1. tetragonal W₄NbMo₅ (P4/mmm): DFT-r2SCAN calculated density 13.57 g/cm^3, nearest-neighbor distance averaged over all atoms 2.740 angstrom, unit-cell parameter a 3.175 angstrom, unit-cell edge length c 15.88 angstrom, ⟨d⟩ from the W site to its 8 NNs 2.742 angstrom
2. TlAlO2 (Ima2): DFT-HSE06 calculated density 7.253 g/cm^3, nearest-neighbor distance averaged over all atoms 2.000 angstrom, unit-cell parameter a 5.665 angstrom, unit cell dimension b 7.868 angstrom, unit-cell edge length c 5.411 angstrom, ⟨d⟩ from the Al site to its 4 NNs 1.765 angstrom